DFT results

SrRh4P3 (P4/mmm)
functional: HSE06
remark: doubtful: it includes the strain energy of another functional's geometry
formation energy: -1.08 eV per atom

Rh$_5$Fe$_2$Si (Pbam)
functional: SOGGA
formation energy: -0.31 eV per atom

AsInS$_2$ (R3m)
functional: LAK
formation energy: -0.19 eV per atom

Ag$_2$Pd$_5$Sb (I4/mmm)
functional: r2SCAN
formation energy: -0.25 eV per atom

Ir3Ni5 (Cmmm)
functional: MACE-MPA-0 (machine-learned potential)
formation energy: 0.04 eV per atom

Cu$_2$Hf$_2$GeSiSb$_2$ (P$\bar{4}$m2)
functional: HSE06
formation energy: -0.40 eV per atom

BiInSr$_2$O$_2$Te$_3$ (Cm)
functional: SevenNet-l3i5 (machine-learned potential)
formation energy: -1.40 eV per atom

CdYCsCl$_6$ (P312)
functional: AM05
remark: doubtful: it includes the strain energy of another functional's geometry
formation energy: -1.95 eV per atom

C$_7$H$_5$BrTe$_2$ (P2$_1$)
functional: LDA
remark: doubtful: it includes the strain energy of another functional's geometry
formation energy: 0.24 eV per atom

NbNa$_3$S$_2$Se$_2$ (Cmm2)
functional: PET-OMat-S (machine-learned potential)
formation energy: -1.03 eV per atom

Y2ScGaN4 (Fmmm)
functional: MACE-MPA-0 (machine-learned potential)
formation energy: -1.26 eV per atom

TaTiVO$_6$ (P4$_2$nm)
functional: r2SCAN
formation energy: -3.10 eV per atom